{"formula": "SrTi3Sb4", "sg": "Fmmm", "xc": "r²SCAN", "volume [Å^3/atom]": 23.7}